| Crystal | Method | Remark | 0 K dissociation energy [eV] |
|---|---|---|---|
| gas-phase reaction Ta(SH)5⁻ → Ta(SH)4 + SH⁻ | ωB97M-V//ωB97X-D3(BJ) | not checked against measurements | 2.86 |